According to G0W0@ωB97X-D3(BJ)//ωB97X-D3(BJ), gaseous Pt(CO)2(thf) (name: dicarbonyl(tetrahydrofuran)platinum) (remark: not checked against measurements) has a binding energy of occupied level 25 counted down from the HOMO, degenerate levels counted once of 34.3 eV.
At the G0W0@ωB97X-D3(BJ)//ωB97X-D3(BJ) level, gaseous Ir(acac)(C4H6) (name: (acetylacetonato)(butadiene)iridium) (remark: not checked against measurements) shows a binding energy of occupied level 25 counted down from the HOMO, degenerate levels counted once of 23.9 eV, a binding energy of occupied level 26 counted down from the HOMO, degenerate levels counted once of 24.6 eV, a binding energy of occupied level 27 counted down from the HOMO, degenerate levels counted once of 25.7 eV and a binding energy of occupied level 28 counted down from the HOMO, degenerate levels counted once of 31.4 eV.
According to G0W0@ωB97X-D3(BJ)//ωB97X-D3(BJ), gaseous MoO(acac) (name: (acetylacetonato)oxomolybdenum) (remark: not checked against measurements; a ground state's spin is unsure) has a binding energy of occupied level 25 counted down from the HOMO, degenerate levels counted once of 26.8 eV and a binding energy of occupied level 26 counted down from the HOMO, degenerate levels counted once of 32.0 eV.